Simulation summary

r²SCAN with HSE06 band edges predicts that V_Al in mullite-type Al4Bi2O9 (crystallographic site 4e at (0, 0, 0.26), synthesis conditions most favoring the defect) (remark: further charges may be stable) has a formation energy with Fermi level at valence band top (charge +3) of 5.70 eV, a formation energy with Fermi level at valence band top (charge +1) of 5.07 eV, a formation energy with Fermi level at valence band top (charge 0) of 6.11 eV, a formation energy with Fermi level at valence band top (charge -1) of 7.32 eV, a formation energy with Fermi level at valence band top (charge -2) of 7.77 eV and a formation energy with Fermi level at valence band top (charge -3) of 9.97 eV.

r2SCAN gives ErPtSb(100) (F-43m) (outermost layer Pt, subsurface ErSb, from the bulk band edges) (remark: 4f levels left out) an electron affinity of 3.82 eV.